First-principles data

We ran ωB97M-V/C-PCM//B3LYP-D4 on Si–O bond cleavage in Si(OH)2F-OSiH3 (a cluster model of SiO2) by F⁻ in aqueous solution (associative pathway, 4 additional explicit waters, etchant concentration 1 mol/L) (remark: this method missed its lab check; the change with temperature is unreliable) and found that its log10 of the reaction rate per bond in 1/s from the Eyring equation at 80 °C with 1 M etchant is 3.6.
We ran DD-r²SCAN on Ni on La's site in hexagonal La2O3 in P-3m1 (net spin 2 μB at charge -1 and 1 μB at charge -2, in a metastable form at charge -2) (remark: it has rearranged away from the named sites; such values missed their lab check) and found that its vertical optical ionization energy, electron to the conduction band, initial charge state -2 is 3.11 eV.
When an extra Rh atom in organosilicate glass (SiCOH) with CH2 as a quarter of its bridges (mean over cells' lowest sites) is calculated with PBEsol on r²SCAN geometries (remark: not checked against measurements; the glass is a bond-switching model; this method may prefer other sites), the (+2/+1) level relative to the valence band maximum is 0.10 eV and the (+1/0) level relative to the valence band maximum is 1.49 eV.
We ran r²SCAN ΔSCF on r²SCAN+rVV10 geometries on a Hf atom (bonded to 4 N, and to O of the surface) of intact adsorbed Hf(NMe2)4 on AlN(10-10) with one OH on each surface Al atom and one H on each surface N atom (adsorbate coverage of 1.08 per nm²) (remark: not checked against measurements; the surface is metastable, as it has a lower form; at best metastable, as a reacted form is lower; less sure for a transition metal in a compound) and found that its Hf 4f7/2 BE shift vs. Hf coordinated by 4 N in a free TDMAH molecule is -0.74 eV, its initial-state effect on the Hf 4f7/2 BE shift, referenced to Hf with 4 N neighbours in gas-phase tetrakis(dimethylamido)hafnium is 0.11 eV and its screening contribution to the Hf 4f7/2 binding-energy shift relative to gas-phase tetrakis(dimethylamido)hafnium (Hf bonded to 4 N) is -0.85 eV.
We ran r²SCAN+rVV10//rev-vdW-DF2 on Co(CH2CHCH2)(CO)3(a) → Co(CH2CHCH2)(CO)2(a) + CO(a) on Si-terminated CoSi2(111) with 5.4 adsorbed CH3 per nm² (A = 1.49 nm²) (remark: the same calculation in rev-vdW-DF2 missed its lab check on clean surfaces' barriers; the surface itself rearranges; only an estimate, as no saddle converged) and found that its ETS − EIS, with the adsorbed reactant as initial state is 1.04 eV.
When sulfur in an interstitial position in TiSi2 in Fddd (alternative low-energy site, S kicks out a host Si atom and occupies its site, coordinated by 5 Ti and 6 Si, 0.04 Å from the nearest ideal Si position, with host Si displaced off-lattice) is calculated with r2SCAN (remark: not checked against measurements; the lowest interstitial has a host atom off its site, which may take a high barrier to reach), the energy above the r2SCAN ground-state configuration (S coordinated by 5 Ti and 4 Si, host Si displaced from its lattice position, ZPE not included) is 0.08 eV.
We ran DD-RSH-CAM on cobalt in an interstitial position in InSb-I and found that its nearest-neighbor Co-Sb distance (charge state +2) is 2.71 Å and its nearest-neighbor Co-Sb distance (charge state +1) is 2.70 Å.
When a dangling bond on a Ge atom back-bonded to two Ge and one Si, near the interface between SiO2 and unstrained Si0.25Ge0.75(001) (0.5 Å into the Si0.25Ge0.75 from interface 2, total charge 0, reaction: Ge-H + HF → Ge-F + H2) is calculated with HSE06 + transition-state theory with a kT/h prefactor (remark: one path at one site in one model; not checked against measurements), the order of magnitude, log10(k/s⁻¹), of the forward rate with zero-point vibrational energy correction at 125 °C is -7.0 and the order of magnitude, log10(k/s⁻¹), of the forward rate with zero-point vibrational energy correction at 400 °C is 1.4.
We ran r²SCAN+rVV10 on one F atom on a suspended h-BN monolayer with a N-centred tetravacancy (the N and its three nearest neighbours removed) (permeation TS) (remark: bonds of the sheet break open) and found that its largest harmonic wavenumber from the guest-only partial Hessian (sheet frozen) is 842 1/cm and its harmonic frequency of the adsorbate's 2nd highest mode (frozen substrate) is 481 1/cm.
When a Zn atom (bonded to 4 O; to 5 O without the defect; 3.65 Å from the defect) at an O vacancy (charge +2; the missing O was bonded to 1 In, 1 Ga and 1 Zn; nearest metals Zn at 2.7 Å, Zn at 2.7 Å, Ga at 2.8 Å, In at 3.1 Å and Ga at 3.6 Å) in amorphous 2:1:2 indium-gallium-zinc oxide is calculated with r2SCAN (remark: not checked against measurements; a learned potential made the glass; includes a lasting rearrangement of the glass; without the cell's charged background, about 0.2 eV higher per unit of positive charge; with the core hole its sign may differ), the initial-state zinc 1s core-electron binding energy minus its mean value in the film without defects is -0.45 eV and the change in the atom's initial-state Zn 1s binding energy on introducing the defect is -0.32 eV.
We ran r²SCAN+rVV10 on vacancy-compensated Zr-doped AlN in the layered hexagonal phase, kept flat, with 6.25% Zr and 2.08% vacancies per cation site (εxx = εyy = -1% referred to the wurtzite phase's (0001) plane, one SQS realization, Al44Zr3N48) (remark: not checked against measurements) and found that its unit-cell parameter a is 3.117 Å and its c lattice parameter is 4.501 Å.
When the reaction SiH3(CH3) + H2O → SiH2(OH)(CH3) + H2 in aqueous solution (purely implicit solvation in pure water, undissociated molecules at 1 M) is calculated with ωB97M-V/SMD//B3LYP-D4 (remark: checked against only a few measurements), the reaction Gibbs energy ΔrG at 25 °C is -65.9 kJ/mol and the electronic reaction energy ΔE is -52.8 kJ/mol.
We ran RPBE//rev-vdW-DF2 on the elementary step Al(Me-amd)(CH3)2* → Al(CH3)2* + Me-amd* on the Al-terminated Ni2Al3(10-11) surface (Me-amd: N,N'-dimethylacetamidinate) (remark: this method puts whole depositions too far uphill) and found that its reaction energy E_rxn, non-interacting separate adsorbates is -0.57 eV.
When the selenium–nitrogen complex (Se(Si)–N(Si)) in c-Si (charge 0, spin 1/2, about C3v symmetry, nucleus: Si with 1 N at 1.83 Å and 3 Si at 2.36 to 2.43 Å, 4.62 Å from the atom with the most spin, mean of 3 alike) is calculated with DD-PBE0 on HSE06 geometries (remark: the cell is far too small for this state; sensitive to the k-mesh; rough, as it's sensitive to the k-mesh; the isotropic part lacks core polarization), the A_iso(²⁹Si) is -4.63 MHz and the anisotropic ²⁹Si hyperfine constant b (A∥ = a + 2b) is -1.22 MHz.
We ran r2SCAN on an O atom (bonded to 3 Ga and 1 Zn; 3.23 Å from the defect) at interstitial H (charge +1; as a hydroxyl; nearest metals Ga at 2.3 Å, Ga at 2.8 Å, Ga at 2.9 Å, Zn at 2.9 Å and Ga at 3.1 Å) in gallium zinc oxide (amorphous, 5 Ga per 1 Zn) (remark: such values missed their lab check; a learned potential made the glass) and found that its ¹⁷O quadrupolar coupling constant C_Q is -2.38 MHz and its electric field gradient asymmetry parameter is 0.45.
When Al replacing Zr near the interface of an amorphous ZrO2 layer on amorphous Al2O3 (a-ZrO2 side, 2.7 Å from interface 1, site with 8 O nearest neighbors) is calculated with r2SCAN (remark: one site in one model; shallow levels aren't counted; includes a wider rearrangement of the stack), the thermodynamically stable charge state with EF at the valence band maximum of amorphous ZrO2 is 1 e and the q(EF = E_CBM), a-ZrO2 is -1 e.
When adsorbed Me-amd decomposing to adsorbed CH3NC(CH3)NCH2 and H on Cu(111) (Me-amd: N,N'-dimethylacetamidinate) is calculated with optB88-vdW//rev-vdW-DF2 (remark: not checked against measurements), the reaction energy E_rxn, non-interacting separate adsorbates is 0.70 eV.
When Au migration by the interstitial mechanism in zinc-blende GaP in F-43m (path: the lowest for long-range travel, charge -1) is calculated with HSE06 (remark: a rival form or path lies close; not checked against measurements), the lowest principal value of the migration dipole tensor, P_saddle − ⟨P_ground⟩ with the ground state averaged over its orientations (positive when it dilates the lattice) is -7.3 eV, the intermediate principal component of the activation elastic dipole, saddle point minus orientation-averaged ground state (positive if it expands the crystal) is -2.8 eV and the largest principal value of the saddle-point elastic dipole tensor relative to the orientationally averaged ground-state dipole tensor (positive for lattice expansion) is 6.7 eV.
When gaseous SiMe3(Me-amd) (name: (N,N'-dimethylacetamidinato)trimethylsilane) is calculated with binary-encounter-Bethe (BEB) theory on Hartree-Fock orbitals with an ωB97M-V threshold (remark: this method missed its lab check), the maximum total EI cross section is 26.0 Å².
We ran HISS on an O vacancy with added H near the interface of orthorhombic HfO2(100) on amorphous SiO2 (0.7 Å into the orthorhombic HfO2 from interface 1) (remark: one site in one model; a metastable level in HSE06; the passivant doesn't stay bonded at the defect; its depth differs with its charge; the same calculation in HSE06 missed its lab check) and found that its trap energy above the o-HfO2 valence band maximum, +2/+1 transition is 2.37 eV.
When Be(i) migration in Mo3Si in Pm-3n is calculated with optB86b-vdW on r²SCAN geometries (remark: not checked against measurements), the migration barrier in all three dimensions is 0.07 eV and the transition-state solution energy of Be, highest saddle, vs. elemental bulk Be is 4.42 eV.
We ran PBEsol ΔSCF on r²SCAN geometries on an O atom (bonded to 3 Al at 1.76 to 1.94 Å; 2.7 Å from the defect's centre; 3.6 Å into the amorphous Al2O3 from the electrode's outer plane) at interstitial Cl (2.2 Å into the amorphous Al2O3 from the electrode's outer plane) in a stack of amorphous Al2O3 between Mo(110) electrodes with 6.2 more O per nm² (remark: atoms' shifts narrowly missed their lab check; one small model of the interface; the stack has a lower, rebuilt form; includes a wider rearrangement of the stack; the oxide's binding energies are probably too high) and found that its O 1s core-electron binding energy (CEBE) from the Fermi level, with one-line calibration to experiment is 531.46 eV.
When ZnEt2 adsorbed on diamond(111), with one H on each top C atom (associative (non-dissociative) adsorption at 1.14 nm⁻²) is calculated with r²SCAN+rVV10, the deformation energy of the substrate is 0.00 eV, the adsorbate preparation energy is 0.01 eV, the adsorbate-surface interaction energy E_int at the adsorbed geometry is -0.48 eV and the nonlocal correlation contribution to the adsorption energy (dispersion) is -0.37 eV.
We ran optB88-vdW//rev-vdW-DF2 on CHCNH* dissociating to CHCN* + H* on Al/Cu-terminated θ-CuAl2(101) (remark: the same calculation in rev-vdW-DF2 missed its lab check) and found that its ETS − EIS, with the adsorbed reactant as initial state is 1.18 eV.
We ran harmonic transition-state theory on optB88-vdW//rev-vdW-DF2 on HCHO* decomposition to HCO* and H* on the (111) face of iridium carrying 3.1 acetylacetonate groups per square nanometer (1.61 nm² cell, acac: acetylacetonate) (remark: the same calculation in rev-vdW-DF2 missed its lab check on clean surfaces' barriers; the layer has a lower arrangement that the search missed; the layer rearranges into a higher form than its reference, and a lower one may exist; the search may have missed a lower arrangement of the layer; any barrier to entering the layer is left out; the saddle is mainly another motion than the bond's breaking) and found that its log10(reaction probability per collision from the gas) at 300 °C, site blocking by the layer ignored is -0.1.
When H on P's site in InAl3P4 in P-43m (an ordered alloy) is calculated with r2SCAN, the nearest-neighbor H-Al distance (charge state -2) is 1.61 Å and the distance of the H atom from the lattice site, charge -2 is 1.10 Å.
We ran rev-vdW-DF2 on the band of the Ta-O stretch of OH bonded to Ta (mixed with the bend of OH bonded to Ta; the higher in wavenumber of 2 such; one mode per cell) at the reacting site before the step Ta-O-H* + HfCl4 → Ta-O-HfCl3* + HCl (earlier: TaCl5 binds at O-H and loses Cl as HCl, then H2O replaces the grafted group's Cl with OH, releasing HCl (four times)) on α-cristobalite SiO2(101) with 4.9 single silanols per nm² (1.6 nm² cell) (remark: not checked against measurements) and found that its IR intensity per cell with the field normal to the surface is 51 km/mol.
We ran ωB97M-V/SMD//B3LYP-D4 on the aqueous cleavage of the Si-N bond of Si(OH)3-NHSi(NH2)3 (a cluster model of silicon nitride) by H3PO4 (3 further explicit waters, etchant at 1 mol/L, an alternative to the lowest path found, associative path) (remark: this method missed its lab check; ωB97M-V's Si-N barriers are far below those from measured etch rates) and found that its Δ‡G at 25 °C (greatest increase from the reactants or any preceding local minimum) is 55.4 kJ/mol.
We ran HSE06 on r²SCAN geometries on an O atom (bonded to 2 Ga and 1 Zn; 3.36 Å from the defect) at interstitial H (charge +1; as a hydroxyl; nearest metals Zn at 2.3 Å, Ga at 2.3 Å, Zn at 2.4 Å, Ga at 2.6 Å and Ga at 2.6 Å) in gallium zinc oxide (amorphous, 1 Ga per 1 Zn) (remark: such values missed their lab check; a learned potential made the glass) and found that its ¹⁷O quadrupolar coupling constant C_Q is 4.90 MHz.
When a ruthenium dopant on a zirconium site in Pb2ZrTiO6 in R3m (chemical potentials referenced to the elemental phases) is calculated with r²SCAN with HSE06 band edges (remark: not checked against measurements), the defect formation energy E^f for a mid-gap Fermi level is 7.94 eV and the most stable charge state with the Fermi level at midgap is 0.00 e.
When a HfSSe/GaSe van der Waals bilayer in AbbA CaB stacking, upper HfSSe layer with S facing GaSe, Se facing vacuum and Hf in between (site letters run upward, cations lowercase and anions uppercase, layers constrained to equal in-plane lattice constants) is calculated with HSE06-D3(BJ) on r²SCAN+rVV10 geometries (remark: not checked against measurements; sensitive to the layer spacing, which this method didn't relax), the stacking energy relative to AbbA BcA is 14.18 meV per unit cell.
We ran transition-state theory on ωB97M-V//r²SCAN+rVV10 on the reaction C2H5* + H* → C2H6(g) (recombinative desorption) at two bonded surface atoms (Ga-C2H5 and As-H) on otherwise clean GaAs(110) surface (surface supercell of 1.35 nm²) (remark: r2SCAN+rVV10 missed its lab check on barriers; a higher saddle may lie on the way) and found that its log10(k/s⁻¹) at 400 °C is 0.3, its log10(k/s⁻¹) at 550 °C is 2.6 and its log10(k/s⁻¹) at 700 °C is 4.2.